polar orthorhombic (Pca21) HfO2 with La on 6.25% of the cation sites and V on 6.25% of the cation sites, zero stress, single Hf28La2V2O64 SQS, single domain, axis 1 ∥ long axis, axis 3 ∥ P (fluorite reference) by r2SCAN+rVV10 => clamped-ion elastic constant C33 445 GPa
wz-ZnO with Sc and compensating vacancies on 8.33% and 4.17% of the cation lattice sites, respectively, unstressed single-domain crystal, disorder represented by a single Zn42Sc4O48 quasirandom cell by r2SCAN+rVV10 => clamped-ion elastic constant C33 284 GPa